Relaxed structures from a DFT study of HCl adsorbed on Al-terminated Al3Ti(110) precovered with 11.4 Cl per nm²

They can include metastable forms and reference structures, such as a clean host or a free molecule. Learned potentials proposed many of the starting structures, and made any amorphous part.

A slab (Al66Cl17HTi18), relaxed in rev-vdW-DF2 with the first 48 atoms held:
102
Lattice="10.842 0 0 -2.7105 12.9145 0 0 0 25" pbc="T T F"
Al 1.355 2.152 6
Al 4.066 2.152 6
Al 6.776 2.152 6
Al 9.487 2.152 6
Al -1.355 6.457 6
Al 1.355 6.457 6
Al 4.066 6.457 6
Al 6.776 6.457 6
Al -1.355 10.762 6
Al 1.355 10.762 6
Al 4.066 10.762 6
Al 6.776 10.762 6
Al 0 0 7.355
Ti 2.711 0 7.355
Al 5.421 0 7.355
Ti 8.132 0 7.355
Ti 0 4.305 7.355
Al 2.71 4.305 7.355
Ti 5.421 4.305 7.355
Al 8.132 4.305 7.355
Al 0 8.61 7.355
Ti 2.711 8.61 7.355
Al 5.421 8.61 7.355
Ti 8.131 8.61 7.355
Al 1.355 2.152 8.71
Al 4.066 2.152 8.71
Al 6.776 2.152 8.71
Al 9.487 2.152 8.71
Al -1.355 6.457 8.71
Al 1.355 6.457 8.71
Al 4.066 6.457 8.71
Al 6.776 6.457 8.71
Al -1.355 10.762 8.71
Al 1.355 10.762 8.71
Al 4.066 10.762 8.71
Al 6.776 10.762 8.71
Ti 0 0 10.066
Al 2.711 0 10.066
Ti 5.421 0 10.066
Al 8.132 0 10.066
Al 0 4.305 10.066
Ti 2.71 4.305 10.066
Al 5.421 4.305 10.066
Ti 8.132 4.305 10.066
Ti 0 8.61 10.066
Al 2.711 8.61 10.066
Ti 5.421 8.61 10.066
Al 8.131 8.61 10.066
Al 6.76 6.479 11.326
Al 1.377 2.16 11.445
Al 6.784 2.202 11.403
Al 9.495 2.178 11.38
Al 1.359 6.391 11.42
Al 4.05 6.397 11.368
Al -1.382 10.745 11.408
Al 9.425 6.448 11.533
Al 1.35 10.707 11.47
Al 4.097 10.79 11.512
Al 6.781 10.842 11.514
Al 4.092 2.163 11.552
Al 0.006 0.13 12.74
Al 8.183 4.219 12.738
Ti 0.024 4.299 12.746
Ti 0.019 12.803 12.695
Ti 8.124 0.149 12.753
Al 2.735 4.371 12.849
Al 5.376 8.44 12.765
Al 0.054 8.477 12.768
Ti 2.678 8.485 12.753
Ti 8.109 8.694 12.757
Al 2.724 12.859 12.822
Ti 5.458 4.374 12.947
Al 7.144 6.351 13.891
Al 6.791 2.277 14.129
Al 4.074 6.505 14.105
Al 9.54 2.162 14.201
Al -1.41 11.122 14.156
Al 6.632 11.446 14.373
Al 1.264 11.369 14.608
Cl 2.648 1.262 14.739
Al 4.242 3.013 14.848
Al 1.472 7.252 14.832
Cl -1.333 8.83 14.824
Cl 2.995 9.873 14.802
Al 1.181 3.173 14.856
Cl 6.297 9.259 14.87
Cl -0.07 5.48 14.976
Al 4.341 12.64 15.099
Cl 8.036 3.101 15.927
Al 5.851 5.061 15.999
Cl 7.698 6.42 16.136
Cl 8.204 11.543 16.076
Cl 5.41 1.293 16.177
Cl -0.041 1.932 16.285
Cl 2.689 3.867 16.447
Cl 4.425 6.84 16.388
Cl 0.812 11.338 16.735
Cl 1.227 7.758 16.892
Cl 4.794 11.828 17.028
Cl 5.701 4.169 17.931
H 2.899 0.184 18.096
Cl 2.528 1.143 18.895

A slab (Al66Cl17HTi18), relaxed in rev-vdW-DF2 with the first 48 atoms held:
102
Lattice="10.842 0 0 -2.7105 12.9145 0 0 0 25" pbc="T T F"
Al 1.355 2.152 6
Al 4.066 2.152 6
Al 6.776 2.152 6
Al 9.487 2.152 6
Al -1.355 6.457 6
Al 1.355 6.457 6
Al 4.066 6.457 6
Al 6.776 6.457 6
Al -1.355 10.762 6
Al 1.355 10.762 6
Al 4.066 10.762 6
Al 6.776 10.762 6
Al 0 0 7.355
Ti 2.711 0 7.355
Al 5.421 0 7.355
Ti 8.132 0 7.355
Ti 0 4.305 7.355
Al 2.71 4.305 7.355
Ti 5.421 4.305 7.355
Al 8.132 4.305 7.355
Al 0 8.61 7.355
Ti 2.711 8.61 7.355
Al 5.421 8.61 7.355
Ti 8.131 8.61 7.355
Al 1.355 2.152 8.71
Al 4.066 2.152 8.71
Al 6.776 2.152 8.71
Al 9.487 2.152 8.71
Al -1.355 6.457 8.71
Al 1.355 6.457 8.71
Al 4.066 6.457 8.71
Al 6.776 6.457 8.71
Al -1.355 10.762 8.71
Al 1.355 10.762 8.71
Al 4.066 10.762 8.71
Al 6.776 10.762 8.71
Ti 0 0 10.066
Al 2.711 0 10.066
Ti 5.421 0 10.066
Al 8.132 0 10.066
Al 0 4.305 10.066
Ti 2.71 4.305 10.066
Al 5.421 4.305 10.066
Ti 8.132 4.305 10.066
Ti 0 8.61 10.066
Al 2.711 8.61 10.066
Ti 5.421 8.61 10.066
Al 8.131 8.61 10.066
Al 6.77 2.074 11.348
Al 6.796 10.802 11.272
Al 4.059 2.077 11.37
Al 1.334 6.473 11.424
Al -1.356 10.823 11.416
Al 1.346 10.775 11.434
Al 4.119 10.761 11.428
Al 1.357 2.154 11.502
Al 9.517 2.15 11.479
Al 4.053 6.395 11.472
Al -1.335 6.506 11.495
Al 6.801 6.464 11.541
Al 8.023 4.082 12.687
Al 2.785 4.214 12.713
Ti 5.401 4.236 12.747
Ti -0.024 4.349 12.675
Ti 2.736 8.541 12.692
Ti 8.119 8.712 12.742
Ti 8.202 0.042 12.819
Al 5.458 8.491 12.847
Al 0.029 8.735 12.814
Al 2.738 12.847 12.906
Ti 0.015 12.885 12.89
Al 0.059 0.158 12.976
Al 6.775 10.837 13.758
Al 4.074 2.119 14.033
Al 6.763 2.075 14.051
Al -1.343 10.745 14.142
Al 3.876 6.77 14.297
Al 9.217 6.989 14.268
Cl 3.014 10.329 14.291
Cl 1.489 4.713 14.528
Cl 9.18 4.679 14.65
Cl 5.468 5.294 14.948
Al 9.105 1.096 15.136
Al 1.534 8.087 15.145
Al 1.903 1.027 15.22
Al 4.771 11.733 15.317
Al 1.084 11.784 15.252
Al 7.318 8.654 15.396
Cl 0.094 2.176 16.083
Cl -0.247 7.001 16.129
Cl 7.453 2.552 16.194
Cl 3.46 2.686 16.166
Cl 5.323 9.671 16.378
Cl -2.118 10.206 16.382
Cl 3.073 6.961 16.512
Cl 1.135 9.807 16.632
Cl 2.973 12.492 16.551
Cl 7.269 7.128 16.972
Cl 6.244 12.666 16.967
Cl -0.301 12.713 17.065
H 8.658 5.483 18.125
Cl 9.434 4.562 18.613

A slab (Al66Cl17HTi18), relaxed in rev-vdW-DF2 with the first 48 atoms held:
102
Lattice="10.842 0 0 -2.7105 12.9145 0 0 0 25" pbc="T T F"
Al 1.355 2.152 6
Al 4.066 2.152 6
Al 6.776 2.152 6
Al 9.487 2.152 6
Al -1.355 6.457 6
Al 1.355 6.457 6
Al 4.066 6.457 6
Al 6.776 6.457 6
Al -1.355 10.762 6
Al 1.355 10.762 6
Al 4.066 10.762 6
Al 6.776 10.762 6
Al 0 0 7.355
Ti 2.711 0 7.355
Al 5.421 0 7.355
Ti 8.132 0 7.355
Ti 0 4.305 7.355
Al 2.71 4.305 7.355
Ti 5.421 4.305 7.355
Al 8.132 4.305 7.355
Al 0 8.61 7.355
Ti 2.711 8.61 7.355
Al 5.421 8.61 7.355
Ti 8.131 8.61 7.355
Al 1.355 2.152 8.71
Al 4.066 2.152 8.71
Al 6.776 2.152 8.71
Al 9.487 2.152 8.71
Al -1.355 6.457 8.71
Al 1.355 6.457 8.71
Al 4.066 6.457 8.71
Al 6.776 6.457 8.71
Al -1.355 10.762 8.71
Al 1.355 10.762 8.71
Al 4.066 10.762 8.71
Al 6.776 10.762 8.71
Ti 0 0 10.066
Al 2.711 0 10.066
Ti 5.421 0 10.066
Al 8.132 0 10.066
Al 0 4.305 10.066
Ti 2.71 4.305 10.066
Al 5.421 4.305 10.066
Ti 8.132 4.305 10.066
Ti 0 8.61 10.066
Al 2.711 8.61 10.066
Ti 5.421 8.61 10.066
Al 8.131 8.61 10.066
Al 6.735 2.082 11.334
Al 4.044 2.123 11.402
Al 4.123 6.444 11.382
Al -1.323 6.482 11.437
Al 1.369 6.455 11.408
Al 4.039 10.727 11.395
Al -1.371 10.8 11.441
Al 9.487 2.146 11.497
Al 1.334 2.177 11.505
Al 6.816 6.451 11.526
Al 1.338 10.796 11.515
Al 6.746 10.777 11.532
Al 8.017 4.082 12.685
Al 2.813 4.318 12.729
Ti 5.404 4.269 12.719
Ti -0.055 4.367 12.69
Ti 2.747 8.546 12.69
Al 0.043 8.578 12.687
Ti 8.174 8.638 12.746
Ti 8.087 0.012 12.839
Al 5.435 8.581 12.814
Al 10.811 0.041 12.883
Ti 2.69 0.08 12.869
Al 5.366 0.013 12.951
Al 6.662 2.129 14.017
Al 4.12 6.539 14.04
Al 4.074 10.798 14.02
Al 3.975 2.241 14.142
Al -0.713 10.75 14.083
Al -1.353 6.917 14.166
Cl 1.405 4.691 14.643
Al 1.578 7.088 14.616
Cl 9.115 4.708 14.681
Al 6.942 7.408 14.817
Al 1.519 1.096 14.944
Cl 2.313 9.69 14.851
Al 6.402 11.543 14.856
Cl 5.894 5.305 15.023
Cl 8.086 10.045 15.005
Al 8.87 1.212 15.156
Al 0.894 12.367 15.562
Cl -0.14 2.399 15.854
Cl 5.121 9.969 15.987
Cl -0.119 7.148 16.144
Cl 3.798 2.992 16.209
Cl 3.252 6.748 16.247
Cl 7.322 2.466 16.277
Cl -0.084 10.402 16.382
Cl 2.715 12.519 16.68
Cl 6.685 12.613 16.874
Cl 7.167 7.514 16.988
Cl 2.046 0.448 17.053
H 8.333 5.704 17.977
Cl 9.121 4.785 18.465

A slab (Al66Cl16Ti18), relaxed in rev-vdW-DF2 with the first 48 atoms held:
100
Lattice="10.842 0 0 -2.7105 12.9145 0 0 0 25" pbc="T T F"
Al 1.355 2.152 6
Al 4.066 2.152 6
Al 6.776 2.152 6
Al 9.487 2.152 6
Al -1.355 6.457 6
Al 1.355 6.457 6
Al 4.066 6.457 6
Al 6.776 6.457 6
Al -1.355 10.762 6
Al 1.355 10.762 6
Al 4.066 10.762 6
Al 6.776 10.762 6
Al 0 0 7.355
Ti 2.711 0 7.355
Al 5.421 0 7.355
Ti 8.132 0 7.355
Ti 0 4.305 7.355
Al 2.71 4.305 7.355
Ti 5.421 4.305 7.355
Al 8.132 4.305 7.355
Al 0 8.61 7.355
Ti 2.711 8.61 7.355
Al 5.421 8.61 7.355
Ti 8.131 8.61 7.355
Al 1.355 2.152 8.71
Al 4.066 2.152 8.71
Al 6.776 2.152 8.71
Al 9.487 2.152 8.71
Al -1.355 6.457 8.71
Al 1.355 6.457 8.71
Al 4.066 6.457 8.71
Al 6.776 6.457 8.71
Al -1.355 10.762 8.71
Al 1.355 10.762 8.71
Al 4.066 10.762 8.71
Al 6.776 10.762 8.71
Ti 0 0 10.066
Al 2.711 0 10.066
Ti 5.421 0 10.066
Al 8.132 0 10.066
Al 0 4.305 10.066
Ti 2.71 4.305 10.066
Al 5.421 4.305 10.066
Ti 8.132 4.305 10.066
Ti 0 8.61 10.066
Al 2.711 8.61 10.066
Ti 5.421 8.61 10.066
Al 8.131 8.61 10.066
Al 6.736 2.081 11.334
Al 4.044 2.122 11.402
Al 4.122 6.443 11.383
Al -1.323 6.482 11.439
Al 1.37 6.454 11.406
Al 4.039 10.728 11.395
Al -1.372 10.802 11.441
Al 9.487 2.148 11.498
Al 1.334 2.179 11.507
Al 6.817 6.452 11.523
Al 1.338 10.795 11.517
Al 6.746 10.78 11.533
Al 8.016 4.083 12.684
Al 2.812 4.317 12.727
Ti 5.403 4.268 12.718
Ti -0.055 4.369 12.691
Ti 2.749 8.545 12.692
Al 0.046 8.571 12.69
Ti 8.175 8.64 12.746
Ti 8.088 0.017 12.843
Al 5.438 8.585 12.812
Al 10.811 0.044 12.883
Ti 2.692 0.081 12.869
Al 5.367 0.014 12.952
Al 6.665 2.136 14.018
Al 4.115 6.545 14.041
Al 4.083 10.801 14.02
Al 3.977 2.243 14.143
Al -0.708 10.749 14.078
Al -1.361 6.924 14.174
Cl 1.406 4.696 14.641
Al 1.574 7.093 14.626
Cl 9.113 4.715 14.683
Al 6.942 7.431 14.834
Cl 2.32 9.7 14.849
Al 1.523 1.092 14.945
Al 6.407 11.549 14.86
Cl 5.881 5.317 15.01
Cl 8.093 10.055 15.008
Al 8.868 1.217 15.16
Al 0.9 12.364 15.559
Cl -0.135 2.403 15.851
Cl 5.128 9.972 15.988
Cl 3.795 2.993 16.211
Cl -0.129 7.138 16.16
Cl 7.343 2.487 16.297
Cl 3.243 6.756 16.255
Cl -0.075 10.399 16.384
Cl 2.718 12.533 16.68
Cl 6.683 12.621 16.88
Cl 7.199 7.494 16.975
Cl 2.044 0.442 17.053
